Simulation summary

Crystal & Space group & Theory & Result & measured \\
\hline
SrLaCuSe3 & Pnma & DFT-r2SCAN & D_calc 5.77 g/cc; energy relative to the most stable decomposition products -14 meV atom⁻¹; cohesion energy 4.70 eV/atom & - \\
Ti4Al3Si & I4/mmm & DFT-r2SCAN & D_calc 4.02 g/cc; energy relative to the most stable decomposition products 86 meV atom⁻¹; cohesion energy 4.75 eV/atom; electronic density of states at the Fermi level N(E_F) 0.68 per eV per atom & - \\
LiYO2 & R-3m & DFT-r2SCAN & D_calc 3.53 g/cc; energy relative to the most stable decomposition products 117 meV atom⁻¹; cohesion energy 5.90 eV/atom & LiYO2 (phase not stated): density 4.12 g/cm³ \\
AgZnSn2As4 & I-4 & DFT-r2SCAN & D_calc 5.66 g/cc; energy relative to the most stable decomposition products 72 meV atom⁻¹; cohesion energy 2.87 eV/atom; electronic density of states at the Fermi level N(E_F) 0.41 per eV per atom & - \\